Ru₄Cu₃Ag₂ in Imm2 by mBEEF -> mean density of states in a window of roughly ±0.2 eV centred on EF 0.880 states/eV per atom
LaY₃Ag₂ in P4/mmm by BEEF-vdW -> mean density of states in a window of roughly ±0.2 eV centred on EF 1.283 states/eV per atom